Calculated properties

Crystal; System; Method; Remark; Net Ni growth per cycle (200 °C) [atoms/nm²]; Net Si growth per cycle (200 °C) [atoms/nm²]
thermal ALD of NiSi on Ni/Si-terminated NiSi(010) (axes b < a < c) from Ni(EtCp)2, then SiH2I2; doses: 10 Pa for 2 s then 100 Pa for 10 s, with 5 s purges; a mean-field microkinetic model on optB88-vdW//rev-vdW-DF2 (worse than guessing on published processes); "this model missed its lab check; growth from the precursor alone may be false; the model has no sink for the precursor's carbon, so any that stays limits growth; some by-products' volatility is assumed; unlimited, CVD-like growth from an endless supply of gas, with solid C favoured"; 0.23; 0.23